Simulation summary

Formula	System	Functional	Remark	Stable charge state at the a-In2O3 VBM [e]	Thermodynamically stable charge state for EF at the a-In2O3 CBM [e]
Zn replacing In near the interface of an amorphous HfO2 layer on amorphous In2O3	within non-crystalline In2O3, 3.1 Å from interface no. 1	TASK	one site in one model; shallow levels aren't counted; includes a wider rearrangement of the stack	2	-1